Simulation summary

r²SCAN gives neutral interstitial Hf (Hf(i)) in C2Hf3Sb (space group P63/mmc) (pure-element reservoirs, 36-atom supercell) (remark: doubtful: the cell, or its vacuum, may be too small for this result) a ΔEf of 4.85 eV. PET-OMat-S (machine-learned potential) gives neutral H at an interstitial site (H(i)) in Pd8Sc2Te (space group P4/mmm) (pure-element reservoirs, 33-atom supercell) a ΔEf of 0.13 eV. GGA-PBEsol predicts that a neutral Y-on-In antisite (YIn) (site 2 of 3) in GaIn5Y6 (space group C2/m) (pure-element reservoirs, 36-atom supercell) has a ΔEf of 1.08 eV. PET-MAD-S 1.6 (machine-learned potential) predicts that a neutral Zr-on-Nb antisite (ZrNb) in Al2C2NbZr3 (space group P3m1) (pure-element reservoirs, 32-atom supercell) has a ΔEf of -0.53 eV. MACE-MPA-0 (machine-learned potential) predicts that neutral O at an interstitial site (O(i)) in Au7In6Sb2 (space group P-3m1) (pure-element reservoirs, 45-atom supercell) has a ΔEf of -1.32 eV. GGA-PBEsol predicts that a neutral Fe vacancy in TiFe2Ga (space group Fm-3m) (32-atom cell, from the pure elements) has a ΔEf of 1.33 eV. r²SCAN gives a neutral missing Se atom (VSe) (site 1 of 3) in BSc6Se5 (space group C2/m) (pure-element reservoirs, 36-atom supercell) a ΔEf of 4.39 eV. r2SCAN+SOC predicts that a neutral Te interstitial in Pb2SeTe (space group Pmm2) (32-atom cell, from the pure elements) (remark: doubtful: it includes the strain energy of another functional's geometry) has a ΔEf of 1.42 eV. GGA-PBEsol predicts that a neutral Ga-on-In antisite (GaIn) in ordered Nb2In0.5Ga0.5B (space group P-6m2) (pure-element reservoirs, 32-atom supercell) has a ΔEf of -0.16 eV. GGA-PBEsol gives neutral interstitial Al (Al(i)) in Al8Ir4V3 (space group Pm-3m) (pure-element reservoirs, 30-atom supercell) a ΔEf of 0.59 eV. GGA-PBEsol predicts that a neutral Pt-on-Al antisite (site 2 of 3) in Sr2Pt3PdAl4 (space group P-4m2) (30-atom cell, from the pure elements) has a ΔEf of 0.80 eV. r²SCAN predicts that a neutral missing Nb atom (VNb) (next to 13 Nb and 1 Rh) in Nb8Rh (space group I4/mmm) (supercell size: 27 atoms, chemical potential limit: Rh-rich) has a ΔEf of 2.95 eV. GGA-PBEsol predicts that a neutral Pd vacancy (site 2 of 4) in Pd9AuIn2 (space group P4/mmm) (24-atom cell, from the pure elements) has a ΔEf of 1.21 eV. r²SCAN predicts that a neutral Ge vacancy in CaCoNiGe2 (space group I-4m2) (25-atom cell, from the pure elements) has a ΔEf of 2.71 eV. optB88-vdW gives a neutral Ir-on-Ni antisite (IrNi) in CaIrNi (space group C2/m) (pure-element reservoirs, 36-atom supercell) (remark: doubtful: it includes the strain energy of another functional's geometry) a ΔEf of -0.29 eV. r²SCAN gives a neutral Te-on-Pb antisite in Pb2CdSe2Te (space group P-3m1) (24-atom cell, from the pure elements) a ΔEf of 1.84 eV. DFT-LDA predicts that neutral Cu at an interstitial site (Cu(i)) in As4In7P3 (space group Imm2) (pure-element reservoirs, 28-atom supercell) (remark: doubtful: it includes the strain energy of another functional's geometry) has a ΔEf of 1.30 eV. r2SCAN+SOC gives a neutral Al vacancy in Zr3Ir2RhAl3 (space group P31m) (27-atom cell, from the pure elements) (remark: doubtful: it includes the strain energy of another functional's geometry) a ΔEf of 2.78 eV. r²SCAN gives a neutral N interstitial in TaMoCN (space group P3m1) (32-atom cell, from the pure elements) a ΔEf of 3.85 eV. PET-OMAD-S (machine-learned potential) gives a neutral Al-on-Sb antisite in Ga3AlAs2Sb2 (space group C2) (48-atom cell, from the pure elements) a ΔEf of 1.76 eV. GGA-PBEsol gives a neutral Sb-on-In antisite (site 5 of 5) in In5Al3As6Sb2 (space group P1) (32-atom cell, from the pure elements) a ΔEf of 1.69 eV. HSE predicts that a neutral Co-on-Pd antisite (CoPd) in Co2PdSc3 (space group P4/mmm) (pure-element reservoirs, 24-atom supercell) (remark: doubtful: it includes the strain energy of another functional's geometry) has a ΔEf of 1.29 eV. r²SCAN predicts that a neutral Al-on-Si antisite in LaAl2Si2 (space group P-3m1) (45-atom cell, from the pure elements) has a ΔEf of 0.84 eV. DFT-LDA gives neutral Li at an interstitial site (Li(i)) in BaIrO6Sc (space group P312) (pure-element reservoirs, 27-atom supercell) (remark: doubtful: it includes the strain energy of another functional's geometry) a ΔEf of -3.24 eV. r²SCAN gives a neutral missing Nb atom (VNb) (site 3 of 3) in N6Nb5Zr (space group P-6m2) (pure-element reservoirs, 48-atom supercell) a ΔEf of 2.58 eV. MACE-MPA-0 (machine-learned potential) gives a neutral Zn-on-Au antisite (14-fold site) in Mg3Sc2Au2Zn (space group P-4m2) (32-atom cell, from the pure elements) a ΔEf of 1.08 eV. r²SCAN gives a neutral In vacancy in Sc2InN3 (space group P4/mmm) (48-atom cell, from the pure elements) a ΔEf of 4.92 eV. SCAN gives a neutral missing Pt atom (VPt) (next to 8 Mo and 4 W) in ordered W1.5Mo1.5Pt (space group P-4m2) (pure-element reservoirs, 32-atom supercell) (remark: doubtful: it includes the strain energy of another functional's geometry) a ΔEf of 4.98 eV. GGA-PBEsol gives a neutral B interstitial in HfTiMo2N2 (space group Pm) (24-atom cell, from the pure elements) a ΔEf of 0.58 eV. HSE gives a neutral missing Pt atom (VPt) (site 1 of 4) in ordered PtGe0.5Si0.5 (space group Pmc21) (pure-element reservoirs, 32-atom supercell) (remark: doubtful: it includes the strain energy of another functional's geometry) a ΔEf of 1.84 eV. SevenNet-l3i5 (machine-learned potential) predicts that a neutral missing Zn atom (VZn) (4-fold site) in Ag4InSr2Zn3 (space group P-4m2) (pure-element reservoirs, 30-atom supercell) has a ΔEf of 0.55 eV. MACE-MPA-0 (machine-learned potential) predicts that a neutral missing Ga atom (VGa) in GaMnPd2 (space group P4/mmm) (pure-element reservoirs, 32-atom supercell) has a ΔEf of 1.73 eV.